Crystal  Space group  Case  Theory  Result
monoclinic YAl3N4  Cm, monoclinic  substitutional Sn on the Y site (Sn_Y), atomically ordered alloy  DD-RSH-CAM  distance from the Sn atom to its nearest neighbour, N (charge +1) 2.00 Å; displacement of the Sn atom from the lattice site (charge +1) 0.04 Å
monoclinic GaAl7N8  Cm, monoclinic  substitutional Sn on the Ga site (Sn_Ga), atomically ordered alloy  DD-RSH-CAM  distance from the Sn atom to its nearest neighbour, N (charge -1) 2.12 Å; displacement of the Sn atom from the lattice site (charge -1) 0.06 Å